| Crystal | Space group | Case | Method | Remark | Result |
|---|---|---|---|---|---|
| hexagonal YPdAl | P-62m | (11-21) surface | RPBE | - | hydrogen adsorption energy calculated with the RPBE functional -0.64 eV |
| Pd25Ge9 (10-10) surface | P-3, no. 147 | - | RPBE | - | hydrogen adsorption energy calculated with the RPBE functional -0.30 eV; RPBE adsorption energy of OH 0.22 eV; ΔE_H* − ΔE_OH* from RPBE -0.52 eV |
| Rh3Ru4 (0001) surface | P-3m1, no. 164 | slab: large | RPBE | - | hydrogen adsorption energy calculated with the RPBE functional -0.408 eV |
| BaSb3 (001) surface | C2/m, no. 12 | - | RPBE | - | hydrogen adsorption energy calculated with the RPBE functional 0.80 eV |
| Ni2ZrB2 (112) surface | I4/mmm, no. 139 | - | RPBE | - | hydrogen adsorption energy calculated with the RPBE functional -0.60 eV; nitrogen adsorption energy calculated with the RPBE functional -1.01 eV; RPBE adsorption energy of H relative to that of N 0.41 eV |
| Co2Mg2I (0001) surface | P63/mmc, no. 194 | - | RPBE | - | hydrogen adsorption energy calculated with the RPBE functional -0.14 eV; sulfur adsorption energy calculated with the RPBE functional -1.245 eV; RPBE adsorption energy of H relative to that of S 1.11 eV |
| Zn8Pd3La3 (001) surface | Immm, no. 71 | - | RPBE | - | hydrogen adsorption energy calculated with the RPBE functional -0.35 eV |
| CuTaTi (110) surface | P4/nmm, no. 129 | slab: large | RPBE | - | hydrogen adsorption energy calculated with the RPBE functional -0.88 eV; RPBE adsorption energy of OH -1.628 eV; ΔE_H* − ΔE_OH* from RPBE 0.75 eV |
| BiPd3 | Pmma, no. 51 | - | RPBE | - | hydrogen adsorption energy calculated with the RPBE functional -0.42 eV |
| Mn5GeB2 (001) surface | I4/mcm, no. 140 | slab: large | RPBE | - | hydrogen adsorption energy calculated with the RPBE functional -0.41 eV; nitrogen adsorption energy calculated with the RPBE functional -1.38 eV; RPBE adsorption energy of H relative to that of N 0.976 eV |
| Li2BaSnTe4 | I-42m | (100) surface | RPBE | relaxed again to a volume 9% larger than its try's | hydrogen adsorption energy calculated with the RPBE functional 0.90 eV |
| NiSb3 (100) surface | Im-3, no. 204 | - | RPBE | - | hydrogen adsorption energy calculated with the RPBE functional 0.19 eV; RPBE adsorption energy of OH 0.25 eV; ΔE_H* − ΔE_OH* from RPBE -0.06 eV |
| Pd5Te2 (20-1) surface | C2/m, no. 12 | - | RPBE | - | hydrogen adsorption energy calculated with the RPBE functional -0.22 eV; RPBE adsorption energy of CO -0.987 eV; ΔE_H* − ΔE_CO* from RPBE 0.77 eV |
| TmFe2Al | Pmma | (001) surface | RPBE | - | hydrogen adsorption energy calculated with the RPBE functional -0.53 eV; RPBE adsorption energy of OH -1.73 eV; ΔE_H* − ΔE_OH* from RPBE 1.20 eV |
| In2Mg7 | C2/m, no. 12 | - | RPBE | - | hydrogen adsorption energy calculated with the RPBE functional -0.06 eV |
| PtSc2Si (001) surface | Amm2, no. 38 | - | RPBE | - | hydrogen adsorption energy calculated with the RPBE functional -0.48 eV |
| NiV6Si (100) surface | Pm-3, no. 200 | - | RPBE | - | hydrogen adsorption energy calculated with the RPBE functional -0.77 eV; sulfur adsorption energy calculated with the RPBE functional -2.973 eV; RPBE adsorption energy of H relative to that of S 2.20 eV |
| RuMnSb6 (001) surface | C2/m, no. 12 | - | RPBE | - | hydrogen adsorption energy calculated with the RPBE functional 0.24 eV; RPBE adsorption energy of CO -0.89 eV; ΔE_H* − ΔE_CO* from RPBE 1.13 eV |
| BiTlNa (101) surface | Pnma, no. 62 | - | RPBE | relaxed again to a volume 9% larger than its try's | hydrogen adsorption energy calculated with the RPBE functional 0.35 eV |
| GaFe3Ta2 (11-20) surface | P63/mmc, no. 194 | - | RPBE | - | hydrogen adsorption energy calculated with the RPBE functional -0.64 eV; RPBE adsorption energy of CH3 0.23 eV; ΔE_H* − ΔE_CH3* from RPBE -0.87 eV |
| Fe3Co | P4/mmm | (100) surface | RPBE | - | hydrogen adsorption energy calculated with the RPBE functional -0.54 eV |
| Y3TlN2 (10-10) surface | P63/mmc, no. 194 | - | RPBE | - | hydrogen adsorption energy calculated with the RPBE functional -0.56 eV |
| Mg5Sr | P6/mmm, no. 191 | - | RPBE | - | hydrogen adsorption energy calculated with the RPBE functional -0.22 eV |
| AuK3Si4 (010) surface | Pmmn, no. 59 | - | RPBE | relaxed again to a volume 9% larger than its try's | hydrogen adsorption energy calculated with the RPBE functional 0.63 eV |